Simulation summary

crystal & system & functional & remark & Bader charge of O with the core hole (hole charge included) [e] & adsorbate's uptake of Bader electrons in response to core ionisation (overstates the charge transfer) \\
\hline
hydroxylated h-La$_{2}$O$_{3}$(0001) with 10.0 OH nm⁻² & O atom (bonded to Mo, and to La of the surface) of intact adsorbed MoO2Cl2, surface coverage 0.83 nm⁻² & r2SCAN on r2SCAN+rVV10 geometries & one of several forms of this termination; the surface is metastable, as it has a lower form; partly dissociated, with a bond stretched by over 18%; a bond of the surface opens; a little less sure, as it converged slowly & -0.63 & 0.31 \\